RPBE ΔSCF on r²SCAN+rVV10 geometries predicts that an O atom (in OH; bonded to H, and to 3 Pd of the surface) of the adsorbed product of the step H2O → OH* + H* (H2O dissociates at a bond to H) on bare Pd(111) (coverage 0.95 per nm²) (remark: not checked against measurements; the product may have lower forms) has a core-level O 1s binding-energy shift (relative to O bonded to 2 H in gaseous H2O, after adding the adsorbate-free surface's work function) of -4.27 eV.